{"compound": "amorphous InGaZnO4 cooled from the melt at 3 K/ps", "system": "Ga atom (bonded to 5 O; to 4 O without the defect; 3.60 Å from the defect) at an O vacancy (charge 0; the missing O was bonded to 2 Ga and 1 Zn; nearest metals Zn at 1.4 Å, Ga at 1.6 Å, Ga at 2.6 Å, Ga at 3.2 Å and Zn at 3.5 Å)", "method": "LAK on r²SCAN geometries", "remark": "such values missed their lab check; a learned potential made the glass", "quadrupole interaction constant C_Q of the ⁷¹Ga nucleus [MHz]": 18.7}